DFT (r2SCAN) gives shimazakiite-4O (calcium pyroborate) (remark: signs depend on the cell's orientation) a clamped-ion electro-optic coefficient r<sub>52</sub> of -0.04 pm/V, a clamped-ion electro-optic coefficient r<sub>63</sub> of -0.04 pm/V and a clamped-ion electro-optic coefficient r<sub>41</sub> of -0.04 pm/V.

r²SCAN + spin-orbit coupling predicts that hole-type charge carriers in monoclinic CdSbS<sub>2</sub>Br [C2/m] has a Seebeck coefficient (1e+18 cm⁻³ doping, 300 K) of 621 uV/K, a Seebeck coefficient (1e+19 cm⁻³ doping, 300 K) of 423 uV/K, a Seebeck coefficient (1e+20 cm⁻³ doping, 300 K) of 236 uV/K and a Seebeck coefficient (1e+21 cm⁻³ doping, 300 K) of 75 uV/K.

DFT (r2SCAN) gives orthorhombic LaMg<sub>2</sub>TaN<sub>4</sub> [Pmn2<sub>1</sub>] (at 300 K) a κ-weighted median phonon group velocity for transport along the most conductive direction of 2.6 km/s and a median relaxation time τ of the heat carriers in the direction of maximum thermal conductivity of 27 ps.

DFT (r2SCAN) predicts that K3Ta3O6(BO3)2 [P-62m] (remark: signs depend on the cell's orientation) has a clamped-ion electro-optic coefficient r<sub>11</sub> of -0.24 pm/V.